* Zr4C3O in Cmmm: BEEF-vdW formation enthalpy -1.41 eV per atom
* W3Mo2Ni in Amm2, (010) surface, 6.4 Å film: HSE06 E_vac − E_F 4.15 eV
* MnPd14Au in P4/mmm: r²SCAN a-axis length 5.527 Å, c 7.903 Å
* SrSbO2Cl in Cmcm, neutral Sb antisite on the Sr site, 30 atoms/cell: r²SCAN net spin magnetic moment per cell 0.999 μB, largest atomic spin magnetic moment 0.300 μB
* (100)-oriented ScZr2Ni2 surface in P4/mbm, 10.9 Å thick film: MS0 density of states within about 0.2 eV of the Fermi energy 0.867 states/eV per atom
* TaWSe3Te in P3m1, Bi at the Ta position (next to 3 Se and 3 Te), 1/8 substitution: TM (remark: doubtful: the cells may differ in a second way, such as a distortion that only some of them made, so their differences needn't come from the stated change) density of states within about 0.4 eV of the Fermi energy 0.348 states/eV per atom
* TaSe3 in P21/m, Y at the Ta position (site 2 of 2), 1/8 substitution: r²SCAN density of states within about 0.4 eV of the Fermi energy 0.155 states/eV per atom
* VZnCd2Ga3 in C2/m: HSE06 formation enthalpy 0.00 eV per atom